| crystal | space group | method | remark | energy of mixing from CsCrP2Te7 and CsCrAs2Te7 in the C2 structure [meV/atom] |
|---|---|---|---|---|
| CsCrAsPTe7 | P1 | HSEsol | doubtful: it includes the strain energy of another functional's geometry | 0.878 |